[DFT-r2SCAN] LaCuGa6 (space group P4/mmm): ΔEf = -0.43 eV atom⁻¹
[optB88-vdW] GeZr4S3Se7 (space group P3m1): ΔEf = -1.28 eV atom⁻¹
[r2SCAN+D3(BJ)-ATM+SOC] Sr2ZnAl (space group R3m): ΔEf = -0.20 eV atom⁻¹
[DFT-r2SCAN] TaNb2N3 (space group P6_3/mmc): ΔEf = -1.29 eV atom⁻¹